DFT results

At the rev-vdW-DF2 level, the transition state for diffusion of C into the ferromagnetic Ni(111) surface (2.1 C atoms/nm², between its most stable site on the surface and that up to 2.15 Å deep) shows a height of C above the clean surface's top atoms of 0.06 Å, a distance from C to the nearest Ni of 1.70 Å, a Bader charge of C of -0.55 e and a change in the slab's magnetic moment of -2.6 μB.